Computed values

Formula; Space group; Case; Method; Electronic density of states near the Fermi level (within about 0.2 eV) [states/eV per atom]
Ti3NiSi4; Pm; +0.75% biaxial strain in the (001) plane; AM05; 0.490